{"formula": "a-InZnO (In:Zn = 1:1)", "case": "O atom (bonded to 3 In and 1 Zn at 2.01 to 2.38 Å), defect-free, quenched sample 2", "xc": "LAK on r2SCAN geometries", "remark": "such values missed their lab check; a learned potential made the glass", "¹⁷O quadrupole coupling C_Q (eQV_zz/h) [MHz]": -3.67}
{"formula": "antipolar orthorhombic (Pbca) ZrO2 with Ti on 6.25% of the cation sites", "case": "clamped to the polar phase's (001) plane at +3% biaxial strain, in its own lowest orientation, one quasi-random Zr30Ti2O64 cell", "xc": "HSE06 on r2SCAN+rVV10 geometries", "remark": "not checked against measurements", "ΔE_HOMO relative to the polar Pca2_1 film, aligned at the anions [eV]": -0.03, "CBM position referenced to the CBM of the polar Pca21 film, using anion alignment [eV]": -0.28}
{"formula": "aqueous half-reaction [SnF3(OH)3]²⁻ + 2 H⁺ + 2 e⁻ ⇌ [SnF3(OH)]²⁻ + 2 H2O", "xc": "r2SCAN-D4/SMD//B3LYP-D4 with 12 explicit outer waters", "remark": "the method's mean absolute error on like measurements is 0.30 V", "standard redox potential (vs. SHE) [V]": -0.02}
{"formula": "Hf0.5Zr0.5O2:Ca (Pca2₁, 3.12% cation-site substitution, 1.56% of O sites vacant for charge balance)", "case": "(001) film at +1% biaxial strain, one quasi-random Zr16Hf15CaO63 cell, single domain, axis 1 the long one and 3 along the polarization as counted from fluorite", "xc": "r2SCAN+rVV10", "clamped-ion e33 [C/m2]": 0.58, "e33^int [C/m2]": -2.25, "clamped-ion elastic constant C33 [GPa]": 420}
{"formula": "(111) face of bare copper", "case": "ordered monolayer of the phosphonic acid C12H24F3O3P (R-PO(OH)2 → RPO3H* + ½ H2, R = 12,12,12-trifluorododecyl), 3.04 molecules per nm², 1 per cell", "xc": "rev-vdW-DF2", "remark": "this kind of calculation missed its lab check", "film thickness from the topmost atom of the uncoated substrate to the topmost atom of the monolayer, ignoring hydrogen [Å]": 12.5}
{"formula": "clean (0001) surface of ruthenium", "case": "C atom (bonded to H and 2 C, and to Ru of the surface) of intact adsorbed (benzene)(1,3-cyclohexadiene)ruthenium, coverage 0.99 per nm²", "xc": "RPBE ΔSCF on r2SCAN+rVV10 geometries", "remark": "not checked against measurements; partly dissociated, with a bond stretched by over 18%; at best metastable, as a reacted form is lower", "core-level C 1s binding-energy shift (relative to C bonded to H, 2 C and Ru in gaseous Ru(C6H6)(chd), 1.42, 1.42 and 2.21 Å from its heavy neighbours, after adding the adsorbate-free surface's work function) [eV]": -1.70}
{"formula": "a-InZnO (In:Zn = 1:3)", "case": "Zn atom (bonded to 4 O at 1.91 to 2.03 Å), defect-free, quenched sample 3", "xc": "LAK on r2SCAN geometries", "remark": "such values missed their lab check; a learned potential made the glass", "⁶⁷Zn NQCC (C_Q) [MHz]": 15.8}
{"formula": "CdF2(111)", "case": "reaction Cd(CH3)2* → Cd vacancy + Cd(CH3)2(g) at a top Cd atom (originally bonded to 7 F), 1.50 nm² cell", "xc": "rev-vdW-DF2//r2SCAN+rVV10", "remark": "not checked against measurements; a state may be metastable", "energy to desorb the etch product [eV]": 0.62}
{"formula": "bare Pt(111) slab", "case": "one impact of a neutral 6.8 eV Xe atom, incident at 30° from the normal, on a line that passes 0.61 Å from Pt at the top and 0.42 Å from Pt 2.3 Å below the top, slab at 0 K, at the moment of the greatest force on the projectile", "xc": "PBEsol on r2SCAN geometries", "remark": "not checked against measurements; one trajectory, not a mean", "relative potential energy (reference: substrate at rest, projectile far from the surface) [eV]": 3.66}
{"formula": "titanium(III) nitride (TiN)", "sg": "Fm-3m", "case": "Ti-site Ag, rich limits set by the pure elements or spontaneous vacancies, ignoring other compounds", "xc": "optB86b-vdW on r2SCAN geometries", "remark": "not checked against measurements", "heat of solution of bulk silver at the Ti-rich limit [eV]": 5.85, "heat of solution of bulk silver at the N-rich limit [eV]": 3.33}
{"formula": "crystalline Ru(acac)3", "case": "molecular crystal, space group P21/c, 4 formula units per primitive cell, an ordered model of a disordered crystal", "xc": "rev-vdW-DF2", "remark": "this method missed its lab check on differences between like compounds; probably too high, as the crystal has no thermal expansion or disorder; the crystal's vibrations may need more k-points", "ΔS_sub(298 K, 1 bar) [J/(mol K)]": 270}
{"formula": "sodium–strontium neutral-atom pair in isolation", "case": "lowest electronic state found, spin-unrestricted", "xc": "scalar-relativistic r2SCAN", "⟨S²⟩ at 0.2 Å": 0.75, "⟨S²⟩ at 0.25 Å": 0.75, "⟨S²⟩ at 0.3 Å": 0.75, "⟨S²⟩ at 0.35 Å": 0.75, "⟨S²⟩ at 0.4 Å": 0.75, "⟨S²⟩ at 0.45 Å": 0.75}
{"formula": "HNMe2 adsorbed on bare rutile TiO2(110)", "case": "coverage 0.87 per nm², intact", "xc": "HSE06-D3//r2SCAN+rVV10", "remark": "depends on the slab's thickness", "adsorption energy, negative when adsorption is favourable [eV]": -1.80}
{"formula": "the gas-phase ion-pair formation e⁻ + Rh(MeCp)(C2H4)2 → Rh(C2H4)2⁺ + MeCp⁻ + e⁻", "xc": "PBE0-D3(BJ)//ωB97X-D3(BJ)", "remark": "not checked against measurements; a ground state's spin is unsure", "thermochemical onset at 0 K [eV]": 8.65}
{"formula": "the aqueous cleavage of the Si-O bond of Si(OH)2-O in the ring Si(OH)2O(SiH2O)2 (a cluster model of strained SiO2) by H3PO4", "case": "3 further explicit waters, etchant at 1 mol/L, associative path", "xc": "r2SCAN-D4/SMD//B3LYP-D4", "remark": "this method missed its lab check", "ΔG(separated reactants → reactant complex) at 25 °C [kJ mol⁻¹]": 9.6, "Gibbs free energy of the first transition state (Si-O bond formation) relative to the separated reactants at 25 °C [kJ mol⁻¹]": 60.6, "Gibbs free energy of the first intermediate (adduct) relative to the separated reactants at 25 °C [kJ mol⁻¹]": 42.9, "free energy of the hydrogen-transfer transition state TS2 with respect to the isolated reactants at 25 °C [kJ mol⁻¹]": 47.6, "free energy of intermediate 2 (an adduct) with respect to the isolated reactants at 25 °C [kJ mol⁻¹]": 46.6, "ΔG(separated reactants → TS3, 25 °C) for Si–O cleavage coupled with 2 H transfers [kJ mol⁻¹]": 63.7}
{"formula": "gas-phase reaction Hf(CH3)2Cp2 + Si(OH)(OSiH3)3 → Hf(CH3)Cp2(OH) + Si(CH3)(OSiH3)3", "case": "second reactant: a molecular model of a lone silanol; surface modeled: silica", "xc": "ωB97X-D3(BJ)", "new Hf–O bond length in the first product [Å]": 1.98, "Mayer bond order of the new Hf-O bond in the first product": 1.15, "Hirshfeld partial charge on the Hf atom of the first product [e]": 0.56, "Si-C bond length in the second product (bond formed by the reaction) [Å]": 1.84, "BO_Mayer(Si–C) of the new bond in product 2": 1.22, "Si Hirshfeld charge (reaction site, product 2) [e]": 0.57}
{"formula": "single Ir adatom at a B-type step on Ir(111) with Ti in every other edge site", "xc": "transition-state theory on r2SCAN+rVV10", "remark": "this method missed its lab check on barriers; the adatom is metastable, as it's lower once it enters or rearranges the surface; the program warned about an electronic state; the added element's arrangement is assumed; the prefactor is assumed, and may be tenfold off", "exchange-mediated step-descent rate per path, 25 °C [s⁻¹]": 6e+10, "exchange-mediated step-descent rate per path, 100 °C [s⁻¹]": 1.3e+11}
{"formula": "gaseous TaHF", "case": "name: fluorohydridotantalum", "xc": "r2SCAN-D4//ωB97X-D3(BJ)", "remark": "not checked against measurements; a ground state's spin is unsure", "VIE [eV]": 7.91, "adiabatic IP [eV]": 7.56, "vertical EA [eV]": 0.88, "EA (adiabatic) [eV]": 0.87}
{"formula": "Zr2CuGe4", "sg": "Cmcm", "case": "r2SCAN structure, axes c < a < b", "xc": "HSE", "ballistic conductance per unit area across the (111) plane [×10¹⁵ S/m²]": 0.348}
{"formula": "a Si dangling bond (backed by three O) near the interface of SiO2 on Si(001) (model 2)", "case": "2.6 Å into the amorphous SiO2 from interface 1, total charge 0, reaction: Si-H → bare Si + H on a nearby anion", "xc": "HISS + transition-state theory with a kT/h prefactor", "remark": "one path at one site in one model; the products have a lower arrangement; the same calculation in HSE06 missed its lab check", "base-10 logarithm of the reverse rate constant (s⁻¹) including zero-point energy at 125 °C": 2.7, "base-10 logarithm of the reverse rate constant (s⁻¹) including zero-point energy at 400 °C": 7.1}
{"formula": "bare cobalt(0001)", "case": "reaction Ru(EtCp)2 → Ru(EtCp)* + EtCp* (Ru(EtCp)2 = bis(ethylcyclopentadienyl)ruthenium) at a full inhibitor layer of 3-hexyne (bound by hexyne → C6H9* + ½ H2; 3.4 per nm²), less one molecule per cell,, 1.47 nm² cell, gas at 10 Pa", "xc": "transition-state theory on rev-vdW-DF2//r2SCAN+rVV10", "remark": "not checked against measurements; from a constrained structure, not a true saddle; with estimated vibrations", "log10(k/s⁻¹) from the adsorbed state at 250 °C": -13.7}
{"formula": "the Σ9 (771)/(-5-57)[1-10] asymmetric tilt grain boundary in fcc Rh", "xc": "r2SCAN + Landauer transport", "remark": "this method missed its lab check", "AR [fΩ m²]": 0.416, "average reflection probability R for electrons incident from the (771) grain [%]": 49.5, "average reflection probability R for electrons incident from the (-5-57) grain [%]": 47.8, "area-normalised Landauer conductance, G/A [×10¹⁵ S/m²]": 1.169}
{"formula": "PHF + F channel of gas-phase PHF2 dissociation", "xc": "B2GP-PLYP-D3(BJ)//ωB97X-D3(BJ)", "remark": "not checked against measurements", "bond cleavage energy at 0 K [eV]": 5.12}
{"formula": "monoclinic ZrO2", "sg": "P21/c", "case": "Pd on Zr's site, in its lowest form at each charge", "xc": "HSE", "remark": "not checked against measurements", "min eig(Pij), elastic dipole tensor, q = -2, EF − E_VBM = 0 (positive for expansion) [eV]": -2.1, "intermediate principal value of the elastic dipole tensor (positive = expansive) for charge state -2, Fermi level at the VBM [eV]": 8.0, "largest elastic dipole eigenvalue at charge -2, Fermi energy at the valence-band maximum (positive if the lattice expands) [eV]": 13.1}